Calculated properties

When bis(cyclopentadienyl)dimethylhafnium adsorbed on a full inhibitor layer of (dimethylamino)trimethylsilane (bound by SiMe3(NMe2) + H* → SiC3H9* + C2H7N; 2.8 per nm²) on amorphous SiO₂ with 4.1 OH per 100 Å² of surface (1.45 nm² of surface per supercell) is calculated with transition-state theory on optB88-vdW//r²SCAN+rVV10 (remark: not checked against measurements; one patch of a glass that a learned potential made; the slab has a lower form; with estimated vibrations), the base-10 logarithm of the rate constant for desorption of the intact molecule in s⁻¹ at 150 °C is 9.6, the base-10 logarithm of the rate constant for desorption of the intact molecule in s⁻¹ at 250 °C is 11.2 and the base-10 logarithm of the rate constant for desorption of the intact molecule in s⁻¹ at 350 °C is 12.3.